formula & case & method & remark & result \\
\hline
Si(100)-(2×1), with one H on each dimer atom & reaction Mo(CO)6 → Mo(CO)5* + CO, 1.18 nm² cell, gas at 10 Pa & transition-state theory on ωB97M-V//r²SCAN+rVV10 & not checked against measurements & Arrhenius activation energy for desorption of the gaseous product at 250 °C 0.15 eV; lg(k_des/s⁻¹) for gaseous product desorption, T = 250 °C 12.5 \\
Cu₂O(100) model of the Cu native oxide, with 5.6 bridging OH sites per nm² & reaction O-H* + MoO2Br2 → O-MoO2Br* + HBr, A = 1.43 nm², P = 10 Pa & transition-state theory on r²SCAN+rVV10 & not checked against measurements & Arrhenius activation energy for desorption of the gaseous product at 250 °C 0.40 eV; log10 of the product desorption prefactor in s⁻¹ (250 °C) 14.9; lg(k_des/s⁻¹) for gaseous product desorption, T = 250 °C 11.1 \\
a-Al₂O₃ (7.2 OH/nm²) & reaction O-H* + BCl3 → O-BCl2* + HCl, A = 1.11 nm², P = 10 Pa & transition-state theory on rev-vdW-DF2//r²SCAN+rVV10 & not checked against measurements; one patch of a glass that a learned potential made; other bonds change too; the slab has a lower form; with estimated vibrations & Arrhenius activation energy for desorption of the gaseous product at 250 °C 0.36 eV; lg(k_des/s⁻¹) for gaseous product desorption, T = 250 °C 11.9 \\
amorphous HfO2 with 6.7 OH per nm² & reaction O-H* + InMe3 → O-InMe2* + CH4 (InMe3 = trimethylindium), 1.19 nm² cell, gas at 10 Pa & transition-state theory on ωB97M-V//r²SCAN+rVV10 & not checked against measurements; one patch of a glass that a learned potential made & Arrhenius activation energy for desorption of the gaseous product at 250 °C 0.01 eV; lg(k_des/s⁻¹) for gaseous product desorption, T = 250 °C 12.8 \\